DFT results

| Formula | Symmetry | Case | Theory | Result | experimental value |
|---|---|---|---|---|---|
| ZnIn$_4$Ga | I422, No. 97 | (101) surface plane, outermost layer half a layer of In, subsurface Ga and, on the other side, outermost layer half a layer of In, subsurface In and Zn | r²SCAN | mean surface energy 0.45 J/m²; mean tensile surface stress averaged over directions 0.9 N/m | - |
| cubic perovskite lead titanate | - | (211) surface plane, outermost layer half a layer of O, subsurface PbTiO, from the bulk band edges | HSE | ionization energy 6.62 eV | PbTiO3 (P4mm): ionisation energy = 6.9 eV (valence band maximum relative to vacuum) |